We ran r2SCAN with independent particles and HSE06's gap, at 589 nm on orthorhombic Mg2 Te3 Zn1 in Cmc21 and found that its double refraction at 589 nm (if that is longer than the direct-gap wavelength) is 0.029 and its refractive index n at 589 nm (below the direct band gap) is 2.58.